Experiment gives Cu2S (P21/c) a hole mass of 1.82 m_e (2.2e+19 carriers per cm³, 300 K, undoped). Experiment gives Cu2S (γ) a hole mass of 1.7 m_e (300 K). At the r2SCAN level, cuprous sulfide (R-3m, No. 166) shows a hole mass (in the ab plane) of 1.2 m_e and a hole mass (along c) of 0.49 m_e.
According to r2SCAN+rVV10, C30H28F4N12O6 (P-1, No. 2) has a hole mass (at 11° from [1−11]) of 6.4 m_e and a hole mass (at 22° from [11−1]) of 7.7 m_e.
At the r2SCAN+U level, CoO6OsRa (P312, No. 149) shows a hole mass (in the ab plane) of 8.6 m_e and a hole mass (along c) of 10 m_e.
According to r2SCAN+rVV10, Cs3ICl2 (P-3m1) has a hole mass (in the ab plane) of 3.7 m_e.
At the r2SCAN+rVV10 level, KMgScS3 (P21/m) shows a hole mass (at 4° from the normal to the bc plane) of 0.77 m_e, a hole mass (along b) of 2.2 m_e and a hole mass (at 4° from c) of 3.7 m_e.
According to r2SCAN+rVV10, BeCdTe2 (P-4m2, No. 115) has a hole mass (in the ab plane) of 0.40 m_e and a hole mass (along c) of 0.54 m_e.
According to r2SCAN, MgSe2Zr (P6_3/mmc, No. 194) has a hole mass (in the ab plane) of 0.34 m_e and a hole mass (along c) of 3.9 m_e.
At the r2SCAN level, FrAl(SO4)2 (P-3) shows a hole mass (in the ab plane) of 6.8 m_e and a hole mass (along c) of 3.9 m_e.